{"compound": "TaVMo2O11", "space_group": "R3m", "method": "HSE06+D3", "calculated band gap [eV]": 2.59}